First-principles data

Formula & System & Functional & Remark & Total electron-impact ionization cross section at 8 eV [Å²] & Total electron-impact ionization cross section at 10 eV [Å²] & Total electron-impact ionization cross section at 12 eV [Å²] & Total electron-impact ionization cross section at 15 eV [Å²] & Total electron-impact ionization cross section at 20 eV [Å²] & Total electron-impact ionization cross section at 30 eV [Å²] \\
\hline
gaseous Sn(tBu) & name: (tert-butyl)tin & binary-encounter-Bethe (BEB) theory on G0W0 levels//ωB97X-D3(BJ) & not checked against measurements & 0.479 & 1.59 & 2.58 & 4.68 & 8.67 & 13.7 \\